Computed values

initially bare TiN(100), after 5.6 exchanges per nm² of N for O, one impact of a neutral 25 eV Ar atom, incident along the normal, on a line that passes 1.02 Å from O at the top and 1.35 Å from Ti 0.2 Å below the top, slab at 0 K, depths below the host's highest atom, negative above it by r2SCAN molecular dynamics (remark: one trajectory, not a mean) -> nearest-neighbor distance d_NN of the projectile at 1.2 fs 3.99 Å, nearest-neighbor distance d_NN of the projectile at 7.1 fs 3.36 Å, nearest-neighbor distance d_NN of the projectile at 13 fs 2.75 Å, nearest-neighbor distance d_NN of the projectile at 18.9 fs 2.19 Å, nearest-neighbor distance d_NN of the projectile at 26.3 fs 1.78 Å, nearest-neighbor distance d_NN of the projectile at 31.9 fs 1.75 Å
Si0.5Ge0.5(100)-(2×1):Cl surface with one Cl bonded to each dimer atom, one impact of a neutral 50 eV Ar atom, incident normally, aim point 0.1 Å from the uppermost atom, Cl, path passing Cl 2.0 Å above the top at 0.10 Å and Ge at the top at 0.75 Å, slab at 0 K, depth is distance below the host's highest atom, negative above it by r2SCAN molecular dynamics (remark: one trajectory, not a mean) -> nearest-neighbor distance d_NN of the projectile at 0.8 fs 3.67 Å, nearest-neighbor distance d_NN of the projectile at 5 fs 3.02 Å, nearest-neighbor distance d_NN of the projectile at 9.2 fs 2.38 Å, nearest-neighbor distance d_NN of the projectile at 13.5 fs 1.76 Å, nearest-neighbor distance d_NN of the projectile at 18.8 fs 1.33 Å, nearest-neighbor distance d_NN of the projectile at 20 fs 1.36 Å
Cu(111) surface, bare before 9.1 Cl per nm² were added, one impact of a neutral 15 eV Ar atom, incident along the normal, aimed at a point 0.1 Å from the highest atom, which is Cl, on a line that passes 0.11 Å from Cl 1.6 Å above the top and 1.10 Å from Cu 0.4 Å below the top, slab at 0 K, depths below the host's highest atom, negative above it by r2SCAN molecular dynamics (remark: one trajectory, not a mean) -> nearest-neighbor distance d_NN of the projectile at 92 fs 3.30 Å, nearest-neighbor distance d_NN of the projectile at 118.8 fs 3.95 Å
bare W(110), one impact of a neutral 50 eV Ar atom, incident at 75° from the normal, on a line that passes 1.79 Å from W at the top and 1.24 Å from W at the top, slab at 0 K, depths below the host's highest atom, negative above it by r2SCAN molecular dynamics (remark: one trajectory, not a mean) -> nearest-neighbor distance d_NN of the projectile at 25.9 fs 3.38 Å, nearest-neighbor distance d_NN of the projectile at 30.1 fs 3.42 Å, nearest-neighbor distance d_NN of the projectile at 64 fs 2.04 Å, nearest-neighbor distance d_NN of the projectile at 94 fs 2.40 Å, nearest-neighbor distance d_NN of the projectile at 127.9 fs 3.53 Å, nearest-neighbor distance d_NN of the projectile at 161.6 fs 4.59 Å
(2×1)-reconstructed silicon (100) surface with one bromine atom bonded to each dimer atom, one impact of a neutral 25 eV Kr atom, normal incidence, aim point 0.1 Å from the highest-lying Si, line–atom distances 0.77 Å (Br, 2.1 Å above top) and 0.10 Å (Si, at top), 0 K slab, depth = distance below the highest host atom, negative when above by r2SCAN molecular dynamics (remark: one trajectory, not a mean) -> nearest-neighbor distance d_NN of the projectile at 1.3 fs 3.98 Å, nearest-neighbor distance d_NN of the projectile at 9.8 fs 3.35 Å, nearest-neighbor distance d_NN of the projectile at 18.4 fs 2.73 Å, nearest-neighbor distance d_NN of the projectile at 27.3 fs 2.15 Å, nearest-neighbor distance d_NN of the projectile at 38.4 fs 1.85 Å, nearest-neighbor distance d_NN of the projectile at 41.3 fs 1.91 Å
initially bare monoclinic HfO2(-111), after adding 10.7 HF per nm², one impact of a neutral 50 eV Ar atom, incidence ⊥ surface, H 1.26 Å off the incident axis at depth 0.3 Å, F 1.79 Å off it at depth 0.2 Å, slab T = 0 K, depth from the top host atom (+ below, − above) by r2SCAN molecular dynamics (remark: one trajectory, not a mean) -> nearest-neighbor distance d_NN of the projectile at 26.6 fs 1.55 Å, nearest-neighbor distance d_NN of the projectile at 27.8 fs 1.56 Å, nearest-neighbor distance d_NN of the projectile at 47.2 fs 2.02 Å, nearest-neighbor distance d_NN of the projectile at 75 fs 2.60 Å, nearest-neighbor distance d_NN of the projectile at 107.6 fs 3.23 Å, nearest-neighbor distance d_NN of the projectile at 129.6 fs 3.50 Å
restructured form of amorphous SiO2 with F, one impact of a neutral 5 eV F atom, incidence ⊥ surface, F 0.56 Å off the incident axis at depth 1.4 Å, Si 0.92 Å off it at depth 2.3 Å, slab T = 0 K, depth from the top host atom (+ below, − above) by r2SCAN molecular dynamics (remark: one trajectory, not a mean; a learned potential made the glass) -> nearest-neighbor distance d_NN of the projectile at 1.3 fs 2.85 Å, nearest-neighbor distance d_NN of the projectile at 10.1 fs 2.23 Å, nearest-neighbor distance d_NN of the projectile at 19 fs 1.64 Å, nearest-neighbor distance d_NN of the projectile at 23.7 fs 1.49 Å, nearest-neighbor distance d_NN of the projectile at 37.5 fs 2.11 Å, nearest-neighbor distance d_NN of the projectile at 58.8 fs 1.67 Å
β-Si3N4(0001) with 6.0 OH and 6.0 NH per nm², one impact of a neutral 50 eV Ar atom, incident along the normal, on a line that passes 1.51 Å from H 1.1 Å above the top and 0.44 Å from H 0.5 Å above the top, slab at 0 K, depths below the host's highest atom, negative above it by r2SCAN molecular dynamics (remark: one trajectory, not a mean) -> nearest-neighbor distance d_NN of the projectile at 0.8 fs 2.98 Å, nearest-neighbor distance d_NN of the projectile at 5 fs 2.44 Å, nearest-neighbor distance d_NN of the projectile at 9.2 fs 1.94 Å, nearest-neighbor distance d_NN of the projectile at 13.4 fs 1.47 Å, nearest-neighbor distance d_NN of the projectile at 18.4 fs 1.56 Å, nearest-neighbor distance d_NN of the projectile at 24.9 fs 1.78 Å
rearranged form of amorphous Al2O3 with F, one impact of a neutral 35 eV Ar atom, incident along the normal, aimed at a point 0.1 Å from the highest atom, which is F, on a line that passes 0.07 Å from F 1.3 Å above the top and 0.98 Å from Al at the top, slab at 0 K, depths below the host's highest atom, negative above it by r2SCAN molecular dynamics (remark: one trajectory, not a mean; a learned potential made the glass) -> nearest-neighbor distance d_NN of the projectile at 51.5 fs 2.75 Å, nearest-neighbor distance d_NN of the projectile at 75.9 fs 2.51 Å, nearest-neighbor distance d_NN of the projectile at 149.3 fs 2.25 Å, nearest-neighbor distance d_NN of the projectile at 175.1 fs 3.25 Å, nearest-neighbor distance d_NN of the projectile at 199.8 fs 3.53 Å, nearest-neighbor distance d_NN of the projectile at 251.7 fs 3.18 Å